First-principles data

ωB97M-V/SMD//B3LYP-D4 predicts that the breaking of the Ge-O bond of Ge(OH)3-OH with HF as the aqueous etchant (associative pathway, 3 additional explicit waters, etchant concentration 1 mol/L) (remark: this method missed its lab check) has a continuum solvation part of the Gibbs energy barrier at 25 °C of 11.8 kJ/mol.